Computed values

Calculations on monoclinic ordered ZrS0.5Se1.5 [C2/m, #12] with r²SCAN+rVV10 yield a lattice constant a of 13.87 Å, a lattice constant b of 3.760 Å, a lattice constant c of 13.02 Å, a density of 4.987 g/cm³, a mean distance to the nearest neighbour of 2.634 Å and a β of the conventional cell of 117.7 °. Calculations on cubic PdTi6Sb [Pm-3, #200] with rSCAN yield a volume of 16.7 Å³/atom. Calculations on tetragonal MoAgLiO4 [I-4, #82] with DD-r²SCANH yield a calculated smallest direct gap of 6.079 eV. Calculations on tetragonal Pd2RuCoSi2 [P-4m2, #115] with AM05 yield a density of states within about 0.4 eV of the Fermi level of 0.834 states/eV per atom, a spin polarisation near the Fermi level of -41.14 % and a largest spin moment on one atom of 1.139 μB. Calculations on MgB2C2 [Pnnm] (+5.4% shear strain between [010] and [001]) with r²SCAN yield a calculated smallest direct gap of 2.037 eV. With GGA-PBEsol, we obtain for tetragonal MgLuNO [P4/mmm, #123] a lowest optical phonon at the zone centre (negative if imaginary) of 151.4 cm⁻¹. With DFT-LDA, we obtain for PdPtNi8 [P4/m] a magnetic moment of 0.57 μB/atom. Calculations on tetragonal WBaO4 [I41/amd, #141] with HSE yield a calculated smallest direct gap of 6.185 eV.